DFT results

We ran harmonic transition-state theory on RPBE//rev-vdW-DF2 on MoF6(ads) → MoF5(ads) + F(ads) on Mo(321) at a F precoverage of 10.8 nm⁻² (simulation cell of 1.11 nm² in the surface plane) (remark: any barrier to entering the layer is left out; may be too fast, as any rise to the separated fragments isn't counted) and found that its log10 of the reaction probability per collision from the gas (300 °C, if the layer doesn't block it) is -7.5.

When the reaction N2H4* → 2 NH2* on Rh(111) precovered with 2.5 Me-amd per nm² (1.57 nm² cell, Me-amd: N,N'-dimethylacetamidinate) is calculated with harmonic transition-state theory on r²SCAN+rVV10//rev-vdW-DF2 (remark: the same calculation in rev-vdW-DF2 missed its lab check on clean surfaces' barriers; any barrier to entering the layer is left out; the slab's lower magnetic state isn't used), the log10 of the reaction probability per collision from the gas (300 °C, if the layer doesn't block it) is 0.0.

When the reaction Ru(dmpd)2* → Ru(CH3C(CH)CHC(CH2)CH3)(dmpd)* + H* on Ru(0001) precovered with 10.1 H per nm² (1.59 nm² cell, dmpd: 2,4-dimethylpentadienyl) is calculated with harmonic transition-state theory on RPBE//rev-vdW-DF2 (remark: the search may have missed a lower arrangement of the layer; any barrier to entering the layer is left out; may be too fast, as any rise to the separated fragments isn't counted), the log10 of the reaction probability per collision from the gas (300 °C, if the layer doesn't block it) is -18.0.